Simulation summary

Crystal & Space group & Case & Theory & Remark & Result \\
\hline
NaS & Pm-3m & - & PBE+D3(BJ) & - & DOS near EF (about ±0.2 eV) 0.936 states/eV per atom; mean Fermi velocity ⟨vF⟩ 4.788 10⁵ m/s \\
MoReSe4 & P-6m2 & - & DFT-r2SCAN & - & DOS near EF (about ±0.2 eV) 0.554 states/eV per atom \\
BiCu2Ag & F-43m & - & DFT-PBEsol & - & DOS near EF (about ±0.2 eV) 0.363 states/eV per atom; mean Fermi velocity ⟨vF⟩ 7.596 10⁵ m/s \\
WP2 & C2/m & - & DFT-PBE & - & DOS near EF (about ±0.2 eV) 0.279 states/eV per atom \\
CrTiHf2N4 & P2/m & - & SCAN & - & DOS near EF (about ±0.2 eV) 0.370 states/eV per atom; spin polarization near the Fermi level 2.51 %; largest atomic spin magnetic moment 0.505 μB \\
C2Si3 & Cm & - & optB88-vdW & - & DOS near EF (about ±0.2 eV) 0.119 states/eV per atom \\
Pb2ZrO & Cmmm & - & DFT-PBEsol & - & DOS near EF (about ±0.2 eV) 0.624 states/eV per atom \\
Tl4Pt & Im-3m & under 3 GPa & DFT-PBE & - & DOS near EF (about ±0.2 eV) 0.593 states/eV per atom \\
Fe2Si & P-3m1 & - & DFT-PBEsol & - & DOS near EF (about ±0.2 eV) 0.619 states/eV per atom; spin polarization near the Fermi level 41.33 %; largest atomic spin magnetic moment 2.624 μB \\
cubic BiRb3 & - & uniaxial strain ε = +1.6% along [110] & DFT (LDA) & - & DOS near EF (about ±0.2 eV) 0.040 states/eV per atom \\
BiSnCu2 & P-6m2 & - & revPBE & - & DOS near EF (about ±0.2 eV) 0.394 states/eV per atom \\
TiHfGe2 & Pmma & under biaxial strain of +3% in the (001) plane, other dimensions fixed & DFT-PBEsol & - & DOS near EF (about ±0.2 eV) 0.527 states/eV per atom; mean in-plane normal stress in the tension-positive convention 8.877 GPa \\
SiH4 & Cmcm & cell parameters taken from GeH4 & DFT (LDA) & - & DOS near EF (about ±0.2 eV) 0.141 states/eV per atom \\
rutile VO2 & P42/mnm & uniaxial strain ε = +2% along [100] & revTPSS & - & DOS near EF (about ±0.2 eV) 0.449 states/eV per atom; spin polarization near the Fermi level 98.97 %; largest atomic spin magnetic moment 1.037 μB \\
PtTi3Si4 & Pm & - & MS2 & - & DOS near EF (about ±0.2 eV) 0.577 states/eV per atom \\
V2Ti2Si3Ge & Pm & uniaxial strain ε = -2.4% along [100] & DFT-r2SCAN & - & DOS near EF (about ±0.2 eV) 0.633 states/eV per atom; strain-induced change in total energy 7.611 meV/atom; uniaxial stress σ (positive in tension) -7.088 GPa \\
MoLiN2 & R3m & - & DFT (LDA) & - & DOS near EF (about ±0.2 eV) 0.634 states/eV per atom; mean Fermi velocity ⟨vF⟩ 2.972 10⁵ m/s \\
TiZrSi2 & Pmc21 & uniaxial strain ε = +2% along [100] & DFT-r2SCAN & - & DOS near EF (about ±0.2 eV) 0.242 states/eV per atom \\
Zn2AuPdGe2 & R3m & - & DFT-PBEsol & - & DOS near EF (about ±0.2 eV) 0.337 states/eV per atom \\
WLiO3 & R-3c & cell parameters taken from LiOsO3 & DFT-PBE & - & DOS near EF (about ±0.2 eV) 0.307 states/eV per atom \\
Ga2AsSb & P-4m2 & - & DFT-PBEsol & doubtful: the k-mesh, or the interpolation on it, may be too coarse & DOS near EF (about ±0.2 eV) 0.346 states/eV per atom \\
NiPtSi & F-43m & under 5 GPa & DFT-PBE & - & DOS near EF (about ±0.2 eV) 0.613 states/eV per atom; mean Fermi velocity ⟨vF⟩ 6.620 10⁵ m/s \\
PbCdAg2 & Pmm2 & - & DFT (LDA) & - & DOS near EF (about ±0.2 eV) 0.317 states/eV per atom; mean Fermi velocity ⟨vF⟩ 8.658 10⁵ m/s \\
NbTi4N5 & Immm & - & DFT-PBEsol & - & DOS near EF (about ±0.2 eV) 0.427 states/eV per atom \\
SnSi4CGe4 & R3m & under 3 GPa & DFT-PBE & doubtful & DOS near EF (about ±0.2 eV) 0.074 states/eV per atom \\
WTi & Cmmm & uniaxial [010] strain of +3%, laterally clamped & DFT-r2SCAN & - & DOS near EF (about ±0.2 eV) 1.330 states/eV per atom; mean Fermi velocity ⟨vF⟩ 4.010 10⁵ m/s; strain-induced change in total energy 13.67 meV/atom; uniaxial stress σ (positive in tension) 8.919 GPa \\
Ir4SiPd & P-6m2 & - & DFT-PBE & doubtful & DOS near EF (about ±0.2 eV) 0.856 states/eV per atom \\
SnSeTe & P-3m1 & - & DFT-PBE & - & DOS near EF (about ±0.2 eV) 0.456 states/eV per atom \\
GeC3Si6 & Cm & -1% biaxial strain in the (001) plane & DFT-PBE & - & DOS near EF (about ±0.2 eV) 0.137 states/eV per atom \\
Ta2WCrP4 & P3m1 & - & DFT-PBEsol & - & DOS near EF (about ±0.2 eV) 0.509 states/eV per atom \\
VSiC2 & P3m1 & - & DFT-PBEsol & - & DOS near EF (about ±0.2 eV) 0.417 states/eV per atom \\
SbCrN & P4/nmm & - & WC & - & DOS near EF (about ±0.2 eV) 0.591 states/eV per atom; spin polarization near the Fermi level 20.70 %; largest atomic spin magnetic moment 0.118 μB \\